Calculated properties

Q: What does r2SCAN give for Ba2Mg3Ag in R-3m?
A: The absorption of a small sphere in water (400 to 700 nm) is 34 μm²/μm³ and the absorption of a small sphere in water (700 to 1350 nm) is 5.2 μm²/μm³.

Q: What does r2SCAN give for Zn2Au2Sb in I4/mmm, tetragonal?
A: The unscreened plasma energy of free electrons is 6.81 eV, the least unscreened plasma energy over polarisations is 4.78 eV, the lowest plasmon is 12.13 eV, the plasmonic quality −ε1/ε2 at 633 nm is 0.48, the sunlight absorbed by an opaque piece is 28 % and the daylight through a 10 nm film is 18 %.

Q: What does r²SCAN+U give for Mn2Ti3Sn(PO4)6 in R3?
A: The electron density of states mass is 11 m_e, the effective density of conduction states at 300 K is 9.5e+20 per cm³, the distance to the next conduction band of its spin is 0.19 eV, the distance to the conduction bottom of the other spin is 0.21 eV, the hole density of states mass is 17 m_e and the effective density of valence states at 300 K is 1.8e+21 per cm³.

Task: estimate the r2SCAN result for Zn8Rh4Y in I4/mmm, tetragonal.
Answer: mean Bader charge (Y) 1.76 e, mean Bader charge (Rh) -0.80 e and mean Bader charge (Zn) 0.18 e